Computed values

FeCr3TiTe6 [R3]
functional: r²SCAN
volume: 24 Å³/atom

MoMnSi [Pnma]
functional: r²SCAN
ρ: 7.32 g/cm^3
energy relative to the most stable decomposition products: 4 meV atom⁻¹
atomization energy per atom: 4.87 eV/atom
N(E_F): 0.36 per eV per atom

alpha-GeTe [R3m], (11-20) surface
functional: r²SCAN+rVV10
surface formation energy: 0.5 J/m2

GeSb2Se5 [Pnma]
functional: r²SCAN+rVV10
ΔH_f: -0.3 eV/atom